Calculated properties

r2SCAN+rVV10 run on rhombohedral Ba₂IrSi (barium iridium silicide) (R3m) finished: mean Bader charge (Ba) = 0.80 e, mean Bader charge (Ir) = -1.83 e, mean Bader charge (Si) = 0.22 e
r2SCAN run on rhombohedral Ca-Pd-In compound Ca₂Pd₃In (R3̄m) finished: mean Bader charge (Ca) = 1.35 e, mean Bader charge (Pd) = -0.91 e, mean Bader charge (In) = 0.02 e
r2SCAN run on CaPt5Sb (R-3) finished: mean Bader charge (Ca) = 1.47 e, mean Bader charge (Pt) = -0.47 e, mean Bader charge (Sb) = 0.88 e
r2SCAN run on BaMg2PtAg (I4mm) finished: mean Bader charge (Ba) = 1.24 e, mean Bader charge (Mg) = 1.41 e, mean Bader charge (Pt) = -2.49 e, mean Bader charge (Ag) = -1.56 e
r2SCAN+U run on monoclinic CaCrP₂O₈ (C2/m) finished: mean Bader charge (Ca) = 1.70 e, mean Bader charge (Cr) = 2.17 e, mean Bader charge (P) = 3.88 e, mean Bader charge (O) = -1.45 e
r2SCAN+rVV10 run on rhombohedral YIn₃Te₄ (yttrium indium telluride) (R3̄m) finished: mean Bader charge (Y) = 1.82 e, mean Bader charge (In) = 0.65 e, mean Bader charge (Te) = -0.94 e
r2SCAN run on triclinic Ga-Al compound GaAl (P1̄) finished: mean Bader charge (Ga) = -0.53 e, mean Bader charge (Al) = 0.53 e
r2SCAN run on Pd5Ag7 (C2/m) finished: mean Bader charge (Pd) = -0.15 e, mean Bader charge (Ag) = 0.10 e